{"compound": "TeS2", "space_group": "P-3m1", "method": "evGW0 from r²SCAN", "least direct gap by evGW0 [eV]": 0.60}
{"compound": "WAs2", "space_group": "C2/m", "method": "r²SCAN", "volume [Å³/atom]": 17.0}
{"compound": "bismuth nickelate (BiNiO3)", "space_group": "P-1, #2", "method": "r²SCAN+U", "density [g/cm³]": 8.87, "energy above competing phases [meV/atom]": 26}
{"compound": "TiNb2", "space_group": "P-3m1, #164", "system": "(01-11) face", "method": "r²SCAN+rVV10", "surface energy [J/m2]": 2.40}